## a free-standing (011) film of 8 cation layers cut from polar orthorhombic (Pca21) ZrO2, polar axis c, with 2 × (OH⁻ added on the positive face and H⁺ added on the negative face) per 38 Å² cell
r2SCAN+rVV10 results
remark: not checked against measurements; includes the effect of the field from its faces' net charge; the bare film is only metastable; it may have no barrier to the lower form; only metastable
E(products) − E(reactants) per pair of charges put on the faces when the bare slab takes up H2O: -1.952 eV